Simulation summary

Formula & Symmetry & Case & Functional & Average transverse strain [%] \\
\hline
MgZnO$_{2}$ & P3m1 & -1.5% uniaxial strain along [1-100] & PBE & 0.526 \\
CoAgCu$_{2}$Al$_{6}$ & P3m1 & -1.6% uniaxial strain along [0001] & PBEsol & 0.274 \\
Ta$_{2}$NbCo$_{9}$ & P4/mmm & +0.75% uniaxial strain along [110] & PBE & -0.186 \\
β-Ta & P42/mnm & -3% uniaxial strain along [001] & PBEsol & 1.077 \\
Li$_{8}$HfO$_{6}$ & R$\bar{3}$ & +2% uniaxial strain along [0001] & PBE & -0.446 \\
NbMoN$_{2}$ & P$\bar{3}$m1 & -3% uniaxial strain along [0001] & r²SCAN & 0.845 \\
SbFeSe3 & R3 & +0.8% uniaxial strain along [11-20] & PBEsol & -0.285 \\
NaYPd10 & P6/mmm & -0.8% uniaxial strain along [0001] & PBEsol & 0.261 \\